DFT results

tetragonal strontium titanate, Co substituting for Ti, substitution level 1/8 | r2SCAN | substitutional energy 8.16 eV
As$_3$Ga$_2$In$_4$N$_3$ (space group P3m1, #156), Cd substituting for In (site 4 of 4), substitution level 1/16 | LDA (remark: doubtful: it includes the strain energy of another functional's geometry) | substitutional energy 0.19 eV
Fe$_3$Ge$_2$Zr (space group P6$_3$/mmc, #194), Ni substituting for Fe (14-fold site), substitution level 1/18 | PBEsol | substitutional energy 0.28 eV
Ac$_2$ClNO (space group P3m1, #156), I substituting for Cl, substitution level 1/9 | PBEsol | substitutional energy 1.32 eV
In$_7$MgSr$_2$ (space group P$\bar{4}$m2, #115), Zn substituting for In (site 2 of 5), substitution level 1/28 | r2SCAN+SOC | substitutional energy 0.06 eV
Ge$_9$Si$_2$Sn (space group Cm, #8), As substituting for Ge (site 4 of 9), substitution level 1/27 | HSE06 (remark: doubtful: it includes the strain energy of another functional's geometry) | substitutional energy 0.70 eV
AlAu$_2$Hf (space group Fm$\bar{3}$m, #225), Pt substituting for Au, substitution level 1/16 | vdW-DF2 (remark: doubtful) | substitutional energy -1.35 eV
Pt$_5$Zr$_3$ (space group P4/mmm, #123), Ti substituting for Zr (14-fold site), substitution level 1/12 | PBEsol | substitutional energy 0.43 eV
α-cobalt (space group P6$_3$/mmc, #194), substitutional Ta, substitution level 1/36 | r2SCAN (remark: doubtful: it includes the strain energy of another functional's geometry) | substitutional energy 0.58 eV
InSiS3 (space group P-31m), Al substituting for Si, 1 in 6 | PET-OMat-S+D3(BJ) (machine-learned potential) | substitutional energy 0.25 eV
Ge$_4$NbNi$_3$Ti$_4$ (space group Pm, #6), Pd substituting for Ni (3-fold site), substitution level 1/6 | vdW-DF-cx (remark: doubtful: it includes the strain energy of another functional's geometry) | substitutional energy -0.22 eV
BaPt2Zn2 (space group I4/mmm), Sr substituting for Ba, 1 in 5 | r2SCAN | substitutional energy -0.16 eV
Sn$_2$Ta$_5$V (space group P$\bar{4}$m2, #115), Nb substituting for vanadium, substitution level 1/4 | PBEsol | substitutional energy -0.34 eV
ordered YAs$_{0.75}$Sb$_{0.25}$ (space group Cmmm, #65), Ge substituting for Sb, substitution level 1/4 | r2SCAN+SOC (remark: doubtful: it includes the strain energy of another functional's geometry) | substitutional energy 1.13 eV
Cu$_3$MoTe$_4$ (space group P$\bar{4}$3m, #215), P substituting for Te, substitution level 1/16 | r2SCAN | substitutional energy -0.47 eV
As$_3$CsMg$_2$Zn$_2$ (space group P$\bar{4}$m2, #115), K substituting for Cs, substitution level 1/4 | MACE-MPA-0 (machine-learned potential) | substitutional energy 0.18 eV